First-principles data

crystal; symmetry; case; functional; remark; result; experiment
SnSiGe2; R3m; +2.4% biaxial strain in the (0001) plane; GFN1-xTB (tight binding); -; volume 26.1 Å³/atom; -
TaNbN2; P2/m, monoclinic; -; DFT (LDA); -; computed E_gap 0.00 eV; -
Fe6PtPd5; P4/mmm, tetragonal; -2.4% axial strain in the [100] direction; DFT (r2SCAN); -; computed E_gap 0.00 eV; -
HgZnSe2; P3m1, trigonal; -; DFT (PBE); -; "a 4.230 angstrom; c-axis length 34.97 angstrom; crystallographic density Dx 6.494 g/cm^3; average nearest-neighbour interatomic distance 2.565 angstrom; shortest Hg–X distance (X in the first shell) 2.668 angstrom; largest Hg–ligand distance in the first coordination shell 2.685 angstrom"; -
GeSi2O6; C222; -1.5% biaxial strain in the (001) plane; DFT (PBE); -; computed direct band gap 4.637 eV; -
V2Mo3Ge2Si; Ibam, orthorhombic; -; DFT (PBE); -; volume 14.5 Å³/atom; -
Mo2SeTe3; P3m1, trigonal; -; PBE0; -; computed E_gap 1.70 eV; -
MgZnCl4; P-4m2, tetragonal; -2% axial strain in the [110] direction; DFT (LDA); -; "strain energy 0.257 meV atom⁻¹; longitudinal stress in uniaxial tension (+) or compression (−) -0.171 GPa"; -
NiCu; P4/nmm, tetragonal; -; DFT (PBEsol); -; volume 10.8 Å³/atom; -
HfTi3O8; Cmmm, orthorhombic; +1.5% axial strain along [010] at fixed cross-section; DFT (PBEsol); -; computed direct band gap 2.063 eV; -
MgCoO2; P4/mmm, tetragonal; -; PET-OMat-S (machine-learned potential); without LO-TO splitting; highest-frequency Γ mode without LO–TO splitting 695 cm⁻¹; -
Eu2CdZn; P4/mmm, tetragonal; under an applied pressure of 1 GPa; LDA (VWN); -; net spin moment 3.50 μB per atom; -
rock-salt MgO; -; -; MACE-MPA-0 (machine-learned potential); -; "polycrystalline shear modulus in the Voigt-Reuss-Hill approximation 114.3 GPa; Hill Young's modulus EH 272.7 GPa; C11 265.5 GPa; C12 88.88 GPa; C44 135.9 GPa; Hill-averaged Poisson ratio 0.193"; shear modulus = 131 GPa (periclase, 298 K, VRH aggregate from single-crystal moduli), Young's modulus = 310 GPa (NaCl type, polycrystal), C11 = 297.8 GPa (293 K), C12 = 95.36 GPa (single crystal, 298 K), C44 = 155 GPa (periclase, single crystal, 298 K, adiabatic), Poisson's ratio = 0.18 (cubic)
Pb2SO5; C2/m, monoclinic; +2% (001) biaxial strain; revPBE; -; computed direct band gap 3.194 eV; -
Pb2SSe; R-3m; +4.5% uniaxial strain along [0001], other dimensions held; MACE-MPA-0 (machine-learned potential); -; "strain energy 11.64 meV atom⁻¹; longitudinal stress in uniaxial tension (+) or compression (−) 2.862 GPa"; -
Sr2Mg2CoF10; C2/m, monoclinic; -; PBE+U; -; "a 18.25 angstrom; lattice constant b 5.925 angstrom; c-axis length 7.640 angstrom; cell angle beta (conventional cell) 110.2 deg"; -
CaSnS2; R-3m, rhombohedral; -; GW (G0W0 from PBE); -; computed E_gap 1.85 eV; -
InYAl4N6; P3m1, trigonal; -; DFT (LDA); doubtful: it includes the strain energy of another functional's geometry; formation energy per atom -1.36 eV atom⁻¹; -
Be3Al; P-6m2, hexagonal; -; DFT (PBEsol); -; "a 2.477 angstrom; c-axis length 8.128 angstrom; crystallographic density Dx 2.077 g/cm^3; average nearest-neighbour interatomic distance 2.311 angstrom"; -
Sr2CaGa3Ge3H3; R3, rhombohedral; -; DFT (PBEsol); without LO-TO splitting; highest-frequency Γ mode without LO–TO splitting 1158 cm⁻¹; -
alpha-quartz SiO2; P3221; -1.2% biaxial strain in the (0001) plane; DFT (PBEsol); -; εs 4.7; unstrained SiO2 (quartz, P3121): static permittivity = 4.58 (single crystal, thickness direction of transducer element)
InAlAs2; Amm2; -; MACE-MPA-0 (machine-learned potential); -; volume 21.1 Å³/atom; -
Cu3Al5; Pmm2, orthorhombic; -; DFT (PBE); -; largest Cu–ligand distance in the first coordination shell 2.845 angstrom; -
Fe2CoPdNi4; Pmmm, orthorhombic; -0.75% axial strain in the [010] direction; DFT (PBEsol); -; "density of states within about 0.2 eV of the Fermi energy 0.689 states/eV per atom; near-EF spin polarization -57.46 %; maximum site-projected spin moment 2.838 μ_B; strain energy 0.406 meV atom⁻¹; longitudinal stress in uniaxial tension (+) or compression (−) -1.536 GPa"; -
W3MoTeSe7; Pm; +3% biaxial strain in the (001) plane; GFN1-xTB (tight binding); doubtful: it relaxed to a cell whose proportions differ from the given one's by over 8%; "strain energy 18.55 meV atom⁻¹; mean in-plane stress σ∥ (positive = tensile) 5.115 GPa"; -
ZrSSe; P3m1, trigonal; -; HSE06@PBE; -; computed direct band gap 1.678 eV; -
LaCrTeO6; P-31m, trigonal; -; DFT (PBEsol); -; net spin moment 0.22 μB per atom; -
InHF2; P4/mmm, tetragonal; +3% biaxial strain in (001), no Poisson relaxation; DFT (PBE); without LO-TO splitting; highest-frequency Γ mode without LO–TO splitting 1695 cm⁻¹; -
Fe2SSe; P21/m, monoclinic; -3% axial strain in the [100] direction; DFT (PBEsol); -; net spin moment 0.01 μB per atom; -
Mo2S3Se; P3m1, trigonal; +3% axial strain along [1-100] at fixed cross-section; DFT (PBE); doubtful: it includes the strain energy of another functional's geometry; strain energy -3.183 meV atom⁻¹; -
Mo2TiSe6; P-3m1, trigonal; -; optB88-vdW; -; volume 21.5 Å³/atom; -
K2CuFeH6; P4/mmm; -; DFT (PBE); -; "density of states within about 0.2 eV of the Fermi energy 0.449 states/eV per atom; near-EF spin polarization -78.49 %; maximum site-projected spin moment 1.659 μ_B"; -